Computed values

WF6 on p(2×2)-O/Ir(111), 0.25 ML O in fcc hollows, coverage 0.98 per nm², intact by rev-vdW-DF2 (remark: partly dissociated, with a bond stretched by over 18%; a bond of the surface opens) => shortest bond length between an W atom of the adsorbate and an O atom of the surface 1.80 Å
WF6 on a (2×2)-O overlayer at hcp hollows on Ru(0001), θ_O = 1/4 ML, coverage 0.99 per nm², intact by rev-vdW-DF2 (remark: partly dissociated, with a bond stretched by over 18%; a bond of the surface opens) => shortest bond length between an W atom of the adsorbate and an O atom of the surface 1.80 Å
WO2Cl2 adsorbed on the α-cristobalite SiO2 (101) surface (4.9 single silanols nm⁻²), coverage 0.61 per nm², intact by r2SCAN+rVV10 => shortest bond length between an W atom of the adsorbate and an O atom of the surface 2.47 Å, minimum H-bond length, surface O-H···O (H···acceptor distance) 1.91 Å, largest change in W-O bond length on adsorption 0.027 Å, largest change in W-Cl bond length on adsorption 0.018 Å